Calculated properties

LaNi6Si4 (space group P-6m2), neutral H interstitial, 33-atom cell by HISS -> density of states within about 0.4 eV of the Fermi energy 0.389 states/eV per atom
cubic SrFeO₃, Rh(Fe), 12.5% Rh doping by GGA-PBEsol -> density of states within about 0.4 eV of the Fermi energy 0.299 states/eV per atom, electron spin polarization in an energy window around EF -4.82 %, net spin magnetic moment per cell 24.04 μB, maximum atom-resolved spin moment 2.693 μB
NiCu₂Zn₃ (space group #164), Cu(Zn)[0] (next to 7 Cu and 1 Ni), supercell of 36 atoms by r²SCAN -> density of states within about 0.4 eV of the Fermi energy 0.345 states/eV per atom
NiBi₂O₆ (space group #136), S(O) (next to 1 Ni), substituted fraction x = 1/24 by GAM -> density of states within about 0.4 eV of the Fermi energy 0.303 states/eV per atom, electron spin polarization in an energy window around EF -48.50 %, net spin magnetic moment per cell 7.688 μB, maximum atom-resolved spin moment 1.522 μB
damiaoite (PtIn₂), Ga(In), substituted fraction x = 1/16 by r2SCAN-L -> density of states within about 0.4 eV of the Fermi energy 0.414 states/eV per atom
PdAl₃ (space group #11), Zn(Al) (3-fold site), substituted fraction x = 1/36 by HSE -> density of states within about 0.4 eV of the Fermi energy 0.211 states/eV per atom
Pd₇BiAs₂ (space group #69), Va(Pd)[0] (10-fold site), supercell of 30 atoms by mTASK -> density of states within about 0.4 eV of the Fermi energy 0.420 states/eV per atom
Sr2WAgO6 (space group C2/m), neutral H interstitial, 30-atom cell by r²SCAN -> density of states within about 0.4 eV of the Fermi energy 0.200 states/eV per atom
NbSn₃S₇Se (space group #156), In(Sn) (site 3 of 3), substituted fraction x = 1/9 by rVV10 -> density of states within about 0.4 eV of the Fermi energy 0.402 states/eV per atom
AuCu₂Ag (space group #123) by r2SCAN+SOC -> density of states within about 0.4 eV of the Fermi energy 0.276 states/eV per atom
Zr₅Cu₃ (space group #123) by GGA-PBEsol -> density of states within about 0.4 eV of the Fermi energy 0.839 states/eV per atom
Si₈C₇Ge (space group #25) by LDA -> density of states within about 0.4 eV of the Fermi energy 0.069 states/eV per atom
A15 Mo3Si (space group Pm-3n), Cu substituting for Si, 1 in 8 by r²SCAN -> density of states within about 0.4 eV of the Fermi energy 0.451 states/eV per atom
Pt5InBi (space group P4/mmm), neutral Pt vacancy (10-fold site), 28-atom cell by HSE -> density of states within about 0.4 eV of the Fermi energy 0.253 states/eV per atom
TiSn₂PtSe₈ (space group #10), Va(Se)[0] (next to 2 Sn and 1 Ti), supercell of 24 atoms by r2SCAN+rVV10 -> density of states within about 0.4 eV of the Fermi energy 0.177 states/eV per atom
HfSi2 (space group C2/c), Ca substituting for Hf, 1 in 10 by r²SCAN -> density of states within about 0.4 eV of the Fermi energy 0.184 states/eV per atom
Hf₅Nb₃CN₇ (space group #6), Cᵢ[0], supercell of 32 atoms by r²SCAN -> density of states within about 0.4 eV of the Fermi energy 0.313 states/eV per atom
Zr₂Ta₂MoC₅ (space group #12), Va(Zr)[0], supercell of 30 atoms by optB88-vdW -> density of states within about 0.4 eV of the Fermi energy 0.287 states/eV per atom
Sr₂PbGe₂ (space group #65), Va(Pb)[0], supercell of 30 atoms by r²SCAN -> density of states within about 0.4 eV of the Fermi energy 0.397 states/eV per atom
LaPd₈Cu₄ (space group #12), Pd(Cu)[0], supercell of 26 atoms by r2SCAN+SOC -> density of states within about 0.4 eV of the Fermi energy 0.773 states/eV per atom
Ti₂PBi (space group #194), S(P), substituted fraction x = 1/8 by HSEsol -> density of states within about 0.4 eV of the Fermi energy 0.328 states/eV per atom
Y₂Ir₃PtSi₄ (space group #115) by GGA-PBEsol -> density of states within about 0.4 eV of the Fermi energy 0.460 states/eV per atom
HfPtPd₂ (space group #123), Cu(Pd), 12.5% Cu doping by HSE -> density of states within about 0.4 eV of the Fermi energy 0.479 states/eV per atom
Ni₅GaAs (space group #123) by GAM -> density of states within about 0.4 eV of the Fermi energy 0.466 states/eV per atom
Hf₂Zr₃Sb₃ (space group #193), Ta(Hf), substituted fraction x = 1/8 by rev-vdW-DF2 -> density of states within about 0.4 eV of the Fermi energy 0.831 states/eV per atom
Mo₂Ru₃Ni (space group #187) by WC -> density of states within about 0.4 eV of the Fermi energy 1.167 states/eV per atom, maximum atom-resolved spin moment 0.000 μB, electron spin polarization in an energy window around EF -2.53 %
Pd₉NiSn₂ (space group #123) by AM05 (remark: not the ground state; doubtful) -> density of states within about 0.4 eV of the Fermi energy 1.052 states/eV per atom
TiAl3 (space group C2/m) by r2SCAN+SOC -> density of states within about 0.4 eV of the Fermi energy 0.499 states/eV per atom
Ti₄AlC₃ (space group #194), Ni(Al), 16.7% Ni doping by HSE12 -> density of states within about 0.4 eV of the Fermi energy 0.213 states/eV per atom
Co₃Si (space group #225) by LDA -> density of states within about 0.4 eV of the Fermi energy 1.462 states/eV per atom, electron spin polarization in an energy window around EF -64.89 %, maximum atom-resolved spin moment 1.281 μB
Ta₅Cu₄Ge₄ (space group #2), Nᵢ[0], supercell of 26 atoms by HISS -> density of states within about 0.4 eV of the Fermi energy 0.238 states/eV per atom
ZrNbZn₆ (space group #123) by HSE -> density of states within about 0.4 eV of the Fermi energy 0.380 states/eV per atom